{"compound": "Nb22Se5S6", "space_group": "C2/m", "method": "r²SCAN+rVV10", "average surface energy γ_avg of the Wulff particle [J/m2]": 0.77, "area fraction of the dominant facet family in the Wulff shape [%]": 65, "flatness of the Wulff polyhedron": 4.27, "elongation of the crystal's equilibrium form": 1.01, "particle sphericity from the Wulff construction": 0.65, "E_form (5 nm NP) [eV atom⁻¹]": -0.535}
{"compound": "In2Se3", "space_group": "Cmc21", "method": "r²SCAN+rVV10", "average surface energy γ_avg of the Wulff particle [J/m2]": 0.29, "area fraction of the dominant facet family in the Wulff shape [%]": 66, "flatness of the Wulff polyhedron": 3.2}
{"compound": "LaY5HgN6", "space_group": "P4/nmm", "method": "DFT (r2SCAN)", "average surface energy γ_avg of the Wulff particle [J/m2]": 0.49, "area fraction of the dominant facet family in the Wulff shape [%]": 62, "flatness of the Wulff polyhedron": 3.25, "elongation of the crystal's equilibrium form": 1, "particle sphericity from the Wulff construction": 0.68, "E_form (5 nm NP) [eV atom⁻¹]": -1.626}
{"compound": "Cs2BaHf2O6", "space_group": "I4/mmm", "method": "DFT (r2SCAN)", "average surface energy γ_avg of the Wulff particle [J/m2]": 0.23, "area fraction of the dominant facet family in the Wulff shape [%]": 76, "flatness of the Wulff polyhedron": 5.8, "elongation of the crystal's equilibrium form": 1, "particle sphericity from the Wulff construction": 0.57, "E_form (5 nm NP) [eV atom⁻¹]": -2.969}
{"compound": "Li3ThSnAs3", "space_group": "R-3m", "method": "r²SCAN+rVV10", "average surface energy γ_avg of the Wulff particle [J/m2]": 0.55, "area fraction of the dominant facet family in the Wulff shape [%]": 42, "flatness of the Wulff polyhedron": 1.69, "elongation of the crystal's equilibrium form": 1, "particle sphericity from the Wulff construction": 0.82, "E_form (5 nm NP) [eV atom⁻¹]": -0.794}
{"compound": "ThZr5C4N2", "space_group": "P21/m", "method": "DFT (r2SCAN)", "average surface energy γ_avg of the Wulff particle [J/m2]": 1.03, "area fraction of the dominant facet family in the Wulff shape [%]": 53, "flatness of the Wulff polyhedron": 2.25, "elongation of the crystal's equilibrium form": 1.01, "particle sphericity from the Wulff construction": 0.75, "E_form (5 nm NP) [eV atom⁻¹]": -1.118}
{"compound": "Ta2O5", "space_group": "C2/m", "method": "DFT (r2SCAN)", "average surface energy γ_avg of the Wulff particle [J/m2]": 0.85, "area fraction of the dominant facet family in the Wulff shape [%]": 31, "flatness of the Wulff polyhedron": 1, "elongation of the crystal's equilibrium form": 1.53, "particle sphericity from the Wulff construction": 0.87, "E_form (5 nm NP) [eV atom⁻¹]": -2.976}
{"compound": "CsSc12As6Te9", "space_group": "P-62m", "method": "r²SCAN+rVV10", "average surface energy γ_avg of the Wulff particle [J/m2]": 0.40, "area fraction of the dominant facet family in the Wulff shape [%]": 64, "flatness of the Wulff polyhedron": 3.23, "elongation of the crystal's equilibrium form": 1, "E_form (5 nm NP) [eV atom⁻¹]": -1.362}
{"compound": "Ba3Hf2O7", "space_group": "I4/mmm", "method": "r²SCAN+rVV10", "average surface energy γ_avg of the Wulff particle [J/m2]": 1.06, "area fraction of the dominant facet family in the Wulff shape [%]": 46, "flatness of the Wulff polyhedron": 1.66, "elongation of the crystal's equilibrium form": 1, "particle sphericity from the Wulff construction": 0.84, "E_form (5 nm NP) [eV atom⁻¹]": -3.444}
{"compound": "Rb2UO4", "space_group": "I4/mmm", "method": "DFT (r2SCAN)", "average surface energy γ_avg of the Wulff particle [J/m2]": 0.33, "area fraction of the dominant facet family in the Wulff shape [%]": 65, "flatness of the Wulff polyhedron": 3.34, "elongation of the crystal's equilibrium form": 1, "particle sphericity from the Wulff construction": 0.70, "E_form (5 nm NP) [eV atom⁻¹]": -2.775}
{"compound": "CuVMo3S8", "space_group": "P21/c", "system": "face: (0 1 3)", "method": "DFT (r2SCAN)", "average surface energy γ_avg of the Wulff particle [J/m2]": 0.63, "area fraction of the dominant facet family in the Wulff shape [%]": 59, "flatness of the Wulff polyhedron": 3.78, "elongation of the crystal's equilibrium form": 1.13, "particle sphericity from the Wulff construction": 0.69, "E_form (5 nm NP) [eV atom⁻¹]": -0.807}
{"compound": "Mg(NO3)2", "space_group": "Pa-3", "method": "DFT-PBEsol", "average surface energy γ_avg of the Wulff particle [J/m2]": 0.23, "area fraction of the dominant facet family in the Wulff shape [%]": 96, "flatness of the Wulff polyhedron": 1, "elongation of the crystal's equilibrium form": 1, "particle sphericity from the Wulff construction": 0.86, "E_form (5 nm NP) [eV atom⁻¹]": -0.990}
{"compound": "AlZr3Ge2Se3", "space_group": "Pmmn", "method": "DFT (r2SCAN)", "average surface energy γ_avg of the Wulff particle [J/m2]": 0.64, "area fraction of the dominant facet family in the Wulff shape [%]": 64, "flatness of the Wulff polyhedron": 3.79, "elongation of the crystal's equilibrium form": 1.01, "particle sphericity from the Wulff construction": 0.69, "E_form (5 nm NP) [eV atom⁻¹]": -1.020}
{"compound": "V7Te", "space_group": "Im-3m", "method": "DFT (r2SCAN)", "remark": "with most of the surface rearranged", "average surface energy γ_avg of the Wulff particle [J/m2]": 1.28, "area fraction of the dominant facet family in the Wulff shape [%]": 100, "flatness of the Wulff polyhedron": 1, "elongation of the crystal's equilibrium form": 1, "particle sphericity from the Wulff construction": 0.90, "E_form (5 nm NP) [eV atom⁻¹]": 0.130}
{"compound": "Ta8SbS", "space_group": "P4mm", "method": "DFT (r2SCAN)", "average surface energy γ_avg of the Wulff particle [J/m2]": 0.57, "area fraction of the dominant facet family in the Wulff shape [%]": 81, "flatness of the Wulff polyhedron": 7.89, "elongation of the crystal's equilibrium form": 1, "particle sphericity from the Wulff construction": 0.49, "E_form (5 nm NP) [eV atom⁻¹]": -0.084}
{"compound": "ScTa12As8S8", "space_group": "R3m", "method": "DFT (r2SCAN)", "average surface energy γ_avg of the Wulff particle [J/m2]": 1.19, "area fraction of the dominant facet family in the Wulff shape [%]": 45, "flatness of the Wulff polyhedron": 2.18, "elongation of the crystal's equilibrium form": 1, "particle sphericity from the Wulff construction": 0.85, "E_form (5 nm NP) [eV atom⁻¹]": -0.815}
{"compound": "ζ-V2O5", "space_group": "C2/m", "method": "r²SCAN+D4", "average surface energy γ_avg of the Wulff particle [J/m2]": 0.30, "area fraction of the dominant facet family in the Wulff shape [%]": 45, "flatness of the Wulff polyhedron": 2.03, "elongation of the crystal's equilibrium form": 1.15, "particle sphericity from the Wulff construction": 0.79, "E_form (5 nm NP) [eV atom⁻¹]": -2.412}
{"compound": "Rb2BeSiS4", "space_group": "C2/c", "method": "DFT (r2SCAN)", "average surface energy γ_avg of the Wulff particle [J/m2]": 0.25, "area fraction of the dominant facet family in the Wulff shape [%]": 20, "flatness of the Wulff polyhedron": 1.45, "elongation of the crystal's equilibrium form": 1.06, "particle sphericity from the Wulff construction": 0.89, "E_form (5 nm NP) [eV atom⁻¹]": -1.201}
{"compound": "La4ScN5", "space_group": "C2/m", "method": "DFT (r2SCAN)", "average surface energy γ_avg of the Wulff particle [J/m2]": 0.63, "area fraction of the dominant facet family in the Wulff shape [%]": 61, "flatness of the Wulff polyhedron": 1, "elongation of the crystal's equilibrium form": 1.27, "particle sphericity from the Wulff construction": 0.85, "E_form (5 nm NP) [eV atom⁻¹]": -1.442}
{"compound": "Li3Ca2Rh9As7", "space_group": "P-6", "system": "face: (0 0 1)", "method": "r²SCAN+rVV10", "average surface energy γ_avg of the Wulff particle [J/m2]": 1.36, "area fraction of the dominant facet family in the Wulff shape [%]": 43, "flatness of the Wulff polyhedron": 1, "elongation of the crystal's equilibrium form": 1.06, "particle sphericity from the Wulff construction": 0.96, "E_form (5 nm NP) [eV atom⁻¹]": -0.604}
{"compound": "NaIn6Sb6", "space_group": "R-3m", "method": "r²SCAN+rVV10", "average surface energy γ_avg of the Wulff particle [J/m2]": 0.39, "area fraction of the dominant facet family in the Wulff shape [%]": 51, "flatness of the Wulff polyhedron": 1.73, "elongation of the crystal's equilibrium form": 1, "E_form (5 nm NP) [eV atom⁻¹]": -0.092}
{"compound": "Ta31Sb4Se5", "space_group": "P4", "method": "DFT (r2SCAN)", "average surface energy γ_avg of the Wulff particle [J/m2]": 0.65, "area fraction of the dominant facet family in the Wulff shape [%]": 76, "flatness of the Wulff polyhedron": 5.73, "elongation of the crystal's equilibrium form": 1, "particle sphericity from the Wulff construction": 0.57, "E_form (5 nm NP) [eV atom⁻¹]": -0.035}
{"compound": "MoTe2", "space_group": "P21/m", "method": "r²SCAN+D4", "average surface energy γ_avg of the Wulff particle [J/m2]": 0.32, "area fraction of the dominant facet family in the Wulff shape [%]": 62, "flatness of the Wulff polyhedron": 3.85, "elongation of the crystal's equilibrium form": 1.06, "particle sphericity from the Wulff construction": 0.69, "E_form (5 nm NP) [eV atom⁻¹]": -0.204}
{"compound": "GdO2", "space_group": "C2/m", "method": "r²SCAN+rVV10", "average surface energy γ_avg of the Wulff particle [J/m2]": 1.15, "area fraction of the dominant facet family in the Wulff shape [%]": 55, "flatness of the Wulff polyhedron": 1.01, "elongation of the crystal's equilibrium form": 1.11, "particle sphericity from the Wulff construction": 0.86, "E_form (5 nm NP) [eV atom⁻¹]": -3.058}